HISS predicts that Cu2Cr3SbS8 in R-3m has a calculated band gap by HISS of 0.47 eV and a calculated excess of the least direct gap over the band gap by HISS of 0.00 eV.